Compound	Space group	Method	Remark	Energy relative to the composition-weighted average of CsPbI3 and CsSnI3 in their Pnma forms [meV atom⁻¹]
Cs4SnPb3I12	Pm	revPBE	doubtful: it includes the strain energy of another functional's geometry	0.104